First-principles data

When the V_Mg defect in Be2 Mg1 S3 (Cc) is calculated with HSE06, the transition level (0/2-) above E_v is 1.66 eV and the transition level (0/2-) below E_c is 2.46 eV. We ran r2SCAN on the (100) facet of Al1 Y2 (Pnma) (Y termination above Al and, on the other side, Y termination above Y) and found that its average surface energy of the two slab faces is 1.20 J/m² and its average tensile surface stress (τ_11 + τ_22)/2 is 1.1 N/m. When the Sn_i defect in Ca6 O8 Sn1 (Fm-3m) (in the growth regime where the defect forms most readily) is calculated with r2SCAN with HSE06 band edges, the charge-state -2 formation energy (E_F at the VB maximum) is 13.59 eV. We ran HSE06 on the (010) facet of orthorhombic CsCaI3 (Pnma) (CsI termination above I, from the bulk band edges) and found that its E_vac − E_CBM is 0.81 eV. We ran r2SCAN+rVV10 on the (112) surface of Tm2(C2O4)3·6H2O (P-1) (ending in 2 O over H) (remark: 4f levels left out) and found that its offset of occupied surface levels above the VB edge is 0.20 eV and its mean of the two principal surface stresses (tension positive) is 0.6 N/m. We ran r2SCAN with HSE06 band edges on the Li_Zn defect in ordered Hg0.5Zn0.5S (Pmn21) and found that its acceptor level (0/-) above E_v is 0.03 eV and its acceptor level (0/-) below E_c is 1.46 eV. We ran r2SCAN+rVV10 on As1 Ge1 Se1 (Pnna) and found that its minimum Ge–Se interatomic distance is 2.36 Å and its minimum Ge–As interatomic distance is 2.45 Å. When the (10-11) facet of S3 Sb1 Sc4 (P63/mmc) (Sb (out of ScSb) termination above Sc, Sc, S, ScS, ScSb, S, Sc (out of ScSb) and Sc) is calculated with r2SCAN, the work function is 3.46 eV. When interstitial O in In4Sn3O12 (P1) is calculated with r2SCAN with HSE06 band edges, the transition level (0/2-) above E_v is 2.16 eV and the transition level (0/2-) below E_c is 0.58 eV. When the Mg_Na defect in H6 Na1 Ru1 Y1 (F-43m) is calculated with DD-RSH-CAM, the donor level (+/0) above E_v is 5.01 eV and the donor level (+/0) below E_c is 0.07 eV. We ran r2SCAN on the (111) surface of FeNi2Rh (P4/mmm) (ending in FeNi2Rh over FeNi2Rh) and found that its change in distance of the outermost Fe atoms from the slab midplane on relaxation is -0.07 Å, its change in distance of the outermost Ni atoms from the slab midplane on relaxation is -0.07 Å and its change in distance of the outermost Rh atoms from the slab midplane on relaxation is 0.00 Å. When the N_i defect in zincblende InP (in the growth regime where the defect forms most readily) is calculated with r2SCAN+rVV10 with HSE06 band edges, the formation energy with the Fermi level at midgap is 3.49 eV. We ran r2SCAN with HSE06 band edges on the F_S defect in Rh1 S3 Sb1 (Pnma) (Wyckoff 4c, x = 0.17, y = 0.25, z = 0.49) and found that its number of unpaired electrons per defect of charge +1 is 0.00, its number of unpaired electrons per defect of charge -1 is 0.00 and its number of unpaired electrons per defect of charge -2 is 1. We ran HSE06 on La vacancy in La3AgSiSe7 (P63) and found that its transition level (-/3-) above E_v is 0.83 eV and its transition level (-/3-) below E_c is 1.53 eV. We ran r2SCAN on the (111) facet of Ba2 F2 S3 Sn1 (Pnma) (half a layer of S termination above half a layer of S, half a layer of Sn, half a layer of S and Sn, from the bulk band edges) and found that its E_vac − E_CBM is 3.41 eV. We ran r2SCAN+rVV10 with HSE06 band edges on the V_Ga defect in 2H β-GaSe (remark: further charges may be stable) and found that its number of unpaired electrons per defect of charge -1 is 0.00, its number of unpaired electrons per defect of charge -2 is 1 and its number of unpaired electrons per defect of charge -3 is 0.00.